DFT results

* NbWTe4, sheet, +2% uniaxial strain in its plane, at right angles to a shortest lattice vector, other dimensions held: r²SCAN DOS within ~0.2 eV of EF 0.589 states/eV per atom, strain energy per atom 3.219 meV atom⁻¹, in-plane uniaxial stress (+ tensile, − compressive) 1.543 N/m
* PtSnMoTe₆ [P3m1, trigonal]: vdW-DF-C09 calculated bandgap energy 0.00 eV
* Sr₃Zn₆Sn₃PbGe₂ [Fmm2, orthorhombic]: GGA-PBEsol V/N 23.1 A^3/atom
* Mn₃Pt [P-4m2, tetragonal], (100) in-plane biaxial strain of +4.5%: WC DOS within ~0.4 eV of EF 0.926 states/eV per atom, largest local magnetic moment (spin contribution) 2.982 μB; vs measured: unstrained Mn3Pt (phase not stated): ordered moment 3 μB (for Mn, triangular structure, neutron diffraction)
* Nb₃VPt₄Si₄ [Pm, monoclinic]: MS0 net spin moment 0.15 μB per atom
* strontium molybdate(IV) [Imma, orthorhombic]: r²SCAN DOS within ~0.4 eV of EF 0.376 states/eV per atom
* CuAsN₂ [I-42d, tetragonal]: M06-HF calculated smallest direct gap 9.499 eV
* CaFeOS [Cmc21]: GAM (remark: doubtful: it includes the strain energy of another functional's geometry) enthalpy of formation -1.34 eV/atom
* Mg₂NiO₄ [Cmmm, orthorhombic], lattice fixed to that of Mg₂PdO₄: vdW-DF3-opt2 calculated bandgap energy 1.02 eV
* BeZnSeTe [I-4m2, tetragonal]: HSE06 calculated bandgap energy 2.46 eV
* HfPd2In [P4/mmm]: HSE06 elastic stiffness c13 90.14 GPa, elastic stiffness c33 164.7 GPa, elastic stiffness c44 31.33 GPa, polycrystalline Poisson's ratio ν (Hill average) 0.353, speed of sound (longitudinal, polycrystalline) 3.928 km/s, vt (polycrystal) 1.873 km/s
* Si₇C₅Ge₂ [R3m, rhombohedral], under 4 GPa: LDA V/N 12.4 A^3/atom